Simulation summary

rhombohedral CdIrF₆ (space group R3̄); HISS; maximum local spin moment: 0.656 Bohr magnetons